Simulation summary

Calculations on In₃O₂(OH)₄F [P2₁/m] with HSE06+D3 yield a volume of 10 Å^3/atom.
With rev-vdW-DF2, we obtain for CsNbSBr₄ [C2] a volume of 32 Å^3/atom.